Task: estimate the DFT-PBEsol result for Cs₂LiAlCl₆ (space group Fm-3m).
Answer: formation energy -1.9 eV atom⁻¹

Task: estimate the DFT-PBEsol result for CaAs2 (space group Cmcm).
Answer: formation energy -0.7 eV atom⁻¹